crystal; space group; theory; remark; energy of mixing from Rb2PdC2 and Rb2PtC2 in the P-3m1 structure [meV/atom]
monoclinic Rb4PdPtC4; C2/m; LDA; doubtful: it includes the strain energy of another functional's geometry; 0.205